DFT results

Crystal & Space group & Case & Functional & Remark & Result & measured \\
\hline
CaPbTi2O6 & Pmm2 & - & DFT (PBEsol) & doubtful & electron effective mass 0.84 m_e & - \\
ordered SnS1.5Se0.5 & P2_1/m & - & DFT (r2SCAN) & doubtful: it includes the strain energy of another functional's geometry & formation energy -0.49 eV/atom & - \\
MoSeTe & Pm & sheet, 2 layers & DFT-LDA & - & density of states within about 0.2 eV of the Fermi level 0.314 states/eV per atom & - \\
SiO2 & P6222 & - & DFT (PBEsol) & doubtful: it includes the strain energy of another functional's geometry & formation energy -2.87 eV/atom & SiO2 (low-quartz, P3121): formation enthalpy -910.6 kJ/mol, or -3.1461 eV/atom (298 K) \\
ordered GaP0.5As0.25Sb0.25 & R3m & neutral antisite P on the As sublattice (P_As), 32-atom host supercell, chemical potentials taken from the elemental phases & DFT (r2SCAN) & doubtful: it includes the strain energy of another functional's geometry & formation energy 0.02 eV & - \\
ScVC2 & R-3m & (10-10) surface, 4.4 Å thick layer & DFT (PBE) & - & mean distance to the nearest neighbour 1.906 Å; distance between the film's outermost nuclei 3.850 Å; shortest distance between two atoms 1.562 Å & - \\
TaAs2 & C2/m & (100) surface, 12.3 Å film & DFT (PBEsol) & - & work function 4.83 eV & - \\
pyrite-type SnO2 & - & (001) surface, 5.1 Å thick layer & DFT (PBEsol) & - & surface energy 1.49 J/m2 & - \\